compound  system  method  remark  base-10 logarithm of the equilibrium fractional coverage of the intact adsorbate at 250 °C, without reactions
clean (110) surface of molybdenum  Mo(CO)6 adsorbed on a full inhibitor layer of butyl(dimethylamino)dimethylsilane (bound by SiMe2(nBu)(NMe2) → SiC8H20N* + ½ H2; 2.0 per nm²), less one molecule per cell,, 1.54 nm² cell, gas at 10 Pa  transition-state theory on rev-vdW-DF2//r2SCAN+rVV10  not checked against measurements; with estimated vibrations  -11.8
amorphous Si3N4 surface with 4.3 NH2 nm⁻² and 4.3 NH nm⁻²  tris(acetylacetonato)ruthenium adsorbed on a full inhibitor layer of acetic acid (bound by AcOH + NH2* → C2H3O2* + NH3; 4.3 per nm²), less one molecule per cell,, 1.16 nm² cell, gas at 10 Pa  transition-state theory on HSE06-D3(BJ)//r2SCAN+rVV10  not checked against measurements; one patch of a glass that a learned potential made; the slab has a lower form; with estimated vibrations  -4.5
a-SiO2 (4.1 OH/nm²)  HfCl4 adsorbed on a full inhibitor layer of 2,2,6,6-tetramethyl-3,5-heptanedione (enol) (bound by Hthd + OH* → C11H19O2* + H2O; 1.4 per nm²), less one molecule per cell,, 1.45 nm² cell, gas at 10 Pa  transition-state theory on r2SCAN+rVV10  not checked against measurements; one patch of a glass that a learned potential made; the slab has a lower form; with estimated vibrations  -0.1
clean (111) surface of copper  (cyclopentadienyl)tris(dimethylamido)hafnium adsorbed on a full inhibitor layer of methanesulfonic acid (bound by MeSO3H → CH3SO3* + ½ H2; 5.4 per nm²), less one molecule per cell,, 1.48 nm² cell, gas at 10 Pa  transition-state theory on r2SCAN+rVV10  not checked against measurements; the reference layer relaxed to a lower form; with estimated vibrations  -7.8
OH-passivated 4H-SiC(0001) (one Si–OH bond per topmost Si)  tetrakis(dimethylamido)hafnium adsorbed, 0.98 nm² cell, gas at 10 Pa  transition-state theory on r2SCAN+rVV10  not checked against measurements; on the hexagonally stacked one of this polytype's two terraces  -10.1
clean (0001) surface of ruthenium  tetrakis(dimethylamido)hafnium adsorbed on a full inhibitor layer of pyridine (bound by pyridine → pyridine*; 2.5 per nm²), 1.57 nm² cell, gas at 10 Pa  transition-state theory on rev-vdW-DF2//r2SCAN+rVV10  not checked against measurements; with estimated vibrations  -8.7
a-Al2O3 (7.2 OH/nm²)  methylsilane adsorbed, 1.11 nm² cell, gas at 10 Pa  transition-state theory on rev-vdW-DF2//r2SCAN+rVV10  not checked against measurements; includes a surface proton's move; one patch of a glass that a learned potential made; the slab has a lower form  -8.0
a-HfO2 (6.7 OH/nm²)  bis(ethylcyclopentadienyl)ruthenium adsorbed on a full inhibitor layer of trimethoxy(propyl)silane (bound by Si(nPr)(OMe)3 + H* → SiC5H13O2* + CH4O; 2.5 per nm²), 1.19 nm² cell, gas at 10 Pa  transition-state theory on optB88-vdW//r2SCAN+rVV10  not checked against measurements; one patch of a glass that a learned potential made; with estimated vibrations  -5.9